{"formula": "Ga3P3H2", "sg": "R3m, rhombohedral", "case": "two-dimensional (2D) nanosheet, thickness 1 layer", "xc": "r2SCAN+rVV10", "remark": "doubtful: it includes the strain energy of another functional's geometry", "enthalpy of formation [eV atom⁻¹]": -0.26}